First-principles data

Calculations on YSc2Rh (Cmcm, orthorhombic) with DFT-r2SCAN yield a mean atoms-in-molecules (AIM) basin volume for Y of 21.3 Å3, a mean atoms-in-molecules (AIM) basin volume for Sc of 17.9 Å3 and a mean atoms-in-molecules (AIM) basin volume for Rh of 35.7 Å3.